DFT results

β-Ga2O3 (C2/m) with Ti on 1.67% of the Ga sites (6.3×10²⁰ cm⁻³), periodic array of neutral dopants, site beside 6 O, at the undoped r2SCAN lattice, no spin-orbit coupling
functional: TASK on r²SCAN geometries
remark: not checked against measurements
average energy of the next-to-lowest minority-spin Ti d band within the conduction band, from the valence band edge: 6.77 eV
E_bottom of the second-lowest minority-spin Ti d level in the CB measured from the VBM: 6.70 eV
top of the second-lowest minority-spin d level of Ti in the conduction band relative to E_V: 6.88 eV
occupation of the second-lowest Ti-d state within the conduction band (minority-spin channel): 0.0 %
Ti share of the second-lowest minority-spin Ti d level in the conduction band: 62 %